[r2SCAN] rhombohedral GaCo4Ge3 in #146: nearest-neighbour bond length d(Co–Ge) = 2.35 Å, nearest-neighbour bond length d(Co–Ga) = 2.41 Å
[r2SCAN] VCr4Mn5 in P4/mmm: nearest-neighbour bond length d(V–Mn) = 2.61 Å, nearest-neighbour bond length d(Cr–Mn) = 2.62 Å
[r2SCAN] tetragonal Pd9CrTi2 in #123: nearest-neighbour bond length d(Ti–Pd) = 2.69 Å, nearest-neighbour Pd–Pd distance = 2.74 Å, nearest-neighbour bond length d(Cr–Pd) = 2.76 Å
[r2SCAN] orthorhombic Ga8Ag3Ho3 in #71: nearest-neighbour Ga–Ga distance = 2.47 Å, nearest-neighbour bond length d(Ag–Ga) = 2.62 Å, nearest-neighbour bond length d(Ho–Ga) = 3.06 Å
[r²SCAN+rVV10] BaCaSe2 in R-3m: nearest-neighbour bond length d(Ca–Se) = 3.02 Å, nearest-neighbour bond length d(Ba–Se) = 3.25 Å
[r2SCAN] cubic Tl3Sr in #221: nearest-neighbour bond length d(Sr–Tl) = 3.50 Å
[r2SCAN] tetragonal CuPuAsF in #129: nearest-neighbour bond length d(Cu–As) = 2.48 Å, nearest-neighbour bond length d(Pu–F) = 2.54 Å
[r²SCAN+rVV10] tetragonal BiEu2Ba2SbO in #107: nearest-neighbour bond length d(Eu–O) = 2.50 Å, nearest-neighbour bond length d(Ba–O) = 2.92 Å, nearest-neighbour bond length d(Eu–Sb) = 3.39 Å, nearest-neighbour bond length d(Eu–Bi) = 3.44 Å